At the PBE0-D3(BJ)//ωB97X-D3(BJ) level, the gas-phase dissociative ionization e⁻ + GaH(OMe) → Ga(OMe) + H⁺ + 2 e⁻ (remark: not checked against measurements) shows a thermochemical threshold energy at 0 K of 14.68 eV.
According to r²SCAN-D4//ωB97X-D3(BJ), the gas-phase dissociative ionization e⁻ + SnH(OMe)3 → SnH(OMe)2 + OCH3⁺ (rearranged) + 2 e⁻ (remark: not checked against measurements) has a thermochemical threshold energy at 0 K of 10.39 eV.
According to CCSD(T)//ωB97X-D3(BJ), the gas-phase dissociative ionization e⁻ + PH2(SMe) → PH2 + SMe⁺ + 2 e⁻ (remark: not checked against measurements) has a thermochemical threshold energy at 0 K of 11.90 eV.
According to CCSD(T)//ωB97X-D3(BJ), the electron-induced dipolar dissociation of gaseous TaCl₂(NH₂) into TaCl₂⁺ and NH₂⁻ (remark: not checked against measurements; a ground state's spin is unsure) has a thermochemical threshold energy at 0 K of 11.49 eV.
According to B2GP-PLYP-D3(BJ)//ωB97X-D3(BJ), the gas-phase dissociative electron attachment e⁻ + SbH2(iPr) → SbH2 + iPr⁻ (remark: not checked against measurements) has a thermochemical threshold energy at 0 K of 2.44 eV.
At the PBE0-D3(BJ)//ωB97X-D3(BJ) level, the gas-phase dissociative ionization e⁻ + Sn(dmamp)2 → Sn(dmamp) + dmamp⁺ (rearranged) + 2 e⁻ (dmamp: 1-dimethylamino-2-methyl-2-propoxo) (remark: not checked against measurements) shows a thermochemical threshold energy at 0 K of 8.58 eV.
According to r²SCAN-D4//ωB97X-D3(BJ), the gas-phase dissociative electron attachment e⁻ + YI2(OH) → YI2⁻ + OH (remark: not checked against measurements) has a thermochemical threshold energy at 0 K of 4.14 eV.
According to r²SCAN-D4//ωB97X-D3(BJ), the gas-phase EI fragmentation pathway AsOBr₂ + e⁻ → AsOBr + Br⁺ + 2e⁻ (remark: not checked against measurements) has a thermochemical threshold energy at 0 K of 12.92 eV.
According to B2GP-PLYP-D3(BJ)//ωB97X-D3(BJ), the gas-phase dissociative ionization e⁻ + AlHMeCl → AlHCl⁺ + CH3 + 2 e⁻ (remark: not checked against measurements) has a thermochemical threshold energy at 0 K of 10.86 eV.
According to PBE0-D3(BJ)//ωB97X-D3(BJ), the gas-phase dissociative ionization e⁻ + GeMe3(SiMe3) → GeMe3 + SiMe3⁺ + 2 e⁻ (remark: not checked against measurements) has a thermochemical threshold energy at 0 K of 9.39 eV.
At the ωB97M-V//ωB97X-D3(BJ) level, the gas-phase dissociative electron attachment e⁻ + SiMe2Ph → SiMePh + CH3⁻ (remark: not checked against measurements) shows a thermochemical threshold energy at 0 K of 2.50 eV.
At the r²SCAN-D4//ωB97X-D3(BJ) level, the gas-phase electron-impact dissociative ionization e + CHFI₂ → CHI₂⁺ + F + 2e shows a thermochemical threshold energy at 0 K of 12.12 eV.
According to ωB97M-V//ωB97X-D3(BJ), the gas-phase dissociative electron attachment e⁻ + SiF4(NHMe2) → SiF3(NHMe2) + F⁻ (remark: not checked against measurements) has a thermochemical threshold energy at 0 K of 3.52 eV.
At the B2GP-PLYP-D3(BJ)//ωB97X-D3(BJ) level, the gas-phase ion-pair formation e⁻ + ZnH(NMe2) → Zn(NMe2)⁺ + H⁻ + e⁻ (remark: not checked against measurements) shows a thermochemical threshold energy at 0 K of 10.14 eV.
According to ωB97M-V//ωB97X-D3(BJ), the gas-phase dissociative electron attachment e⁻ + GaHI2 → GaHI⁻ + I (remark: not checked against measurements) has a thermochemical threshold energy at 0 K of 0.71 eV.
According to r²SCAN-D4//ωB97X-D3(BJ), the gas-phase dissociative ionization e⁻ + In(CH2tBu)Cl2 → In(CH2tBu)Cl⁺ + Cl + 2 e⁻ (remark: not checked against measurements) has a thermochemical threshold energy at 0 K of 10.48 eV.
According to r²SCAN-D4//ωB97X-D3(BJ), the gas-phase dissociative ionization e⁻ + HfCpF → HfCp + F⁺ + 2 e⁻ (remark: not checked against measurements) has a thermochemical threshold energy at 0 K of 24.55 eV.
According to r²SCAN-D4//ωB97X-D3(BJ), the gas-phase dissociative ionization e⁻ + MgCl(OSiMe3) → Mg(OSiMe3)⁺ (rearranged) + Cl + 2 e⁻ (remark: not checked against measurements) has a thermochemical threshold energy at 0 K of 11.76 eV.
According to B2GP-PLYP-D3(BJ)//ωB97X-D3(BJ), the gas-phase ion-pair formation e⁻ + GeMe2(vinyl) → GeMe(vinyl)⁺ + CH3⁻ + e⁻ (remark: not checked against measurements) has a thermochemical threshold energy at 0 K of 9.80 eV.
According to r²SCAN-D4//ωB97X-D3(BJ), the gas-phase dissociative electron attachment e⁻ + Zn(NHMe)2 → Zn(NHMe)⁻ + NHMe (remark: not checked against measurements) has a thermochemical threshold energy at 0 K of 1.84 eV.
According to B2GP-PLYP-D3(BJ)//ωB97X-D3(BJ), the gas-phase dissociative ionization e⁻ + NiCl2(NMe3) → NiCl(NMe3) + Cl⁺ + 2 e⁻ (remark: not checked against measurements) has a thermochemical threshold energy at 0 K of 15.78 eV.
According to B2GP-PLYP-D3(BJ)//ωB97X-D3(BJ), the gas-phase dissociative electron attachment e⁻ + Sn(acac)2 → Sn(acac) + acac⁻ (acac: acetylacetonato) (remark: not checked against measurements) has a thermochemical threshold energy at 0 K of 0.93 eV.
According to B2GP-PLYP-D3(BJ)//ωB97X-D3(BJ), the gas-phase dissociative ionization e⁻ + MoMe5 → MoMe4 + CH3⁺ + 2 e⁻ (remark: not checked against measurements) has a thermochemical threshold energy at 0 K of 11.11 eV.
At the B2GP-PLYP-D3(BJ)//ωB97X-D3(BJ) level, the gas-phase dissociative electron attachment e⁻ + InMe2(OH) → InMe2⁻ + OH (remark: not checked against measurements) shows a thermochemical threshold energy at 0 K of 2.74 eV.